First-principles data

Au2O3 (digold trioxide) [Fdd2, no. 43] by GW (G0W0 from r2SCAN) -> theoretical minimum vertical gap between the valence and conduction bands 2.49 eV, Z factor at the valence band edge 0.71, Z(CBM) 0.75, theoretical Eg (with SOC) 2.17 eV, theoretical lowest direct energy gap with spin–orbit effects 2.41 eV
C10H14ClN3O2 [Cc, no. 9] by r2SCAN+rVV10 -> EFG tensor eigenvalue Vzz for Cl -2.95 ×10²¹ V/m², EFG asymmetry (Cl) 0.57, magnitude of CQ(Cl) 5.83 MHz, frequency of the uppermost Cl NQR line 3.07 MHz